Simulation summary

Sr2AgAu4Si3 (P-4m2, No. 115); DFT-r2SCAN; electric field gradient (EFG) Vzz at strontium nuclei 1.30 ×10²¹ V/m²; quadrupole asymmetry parameter for strontium 0.86; magnitude of CQ(Sr) 9.57 MHz; maximum strontium nuclear quadrupole resonance (NQR) frequency 1.49 MHz; electric field gradient (EFG) Vzz at silver nuclei 7.44 ×10²¹ V/m²; quadrupole asymmetry parameter for silver 0.00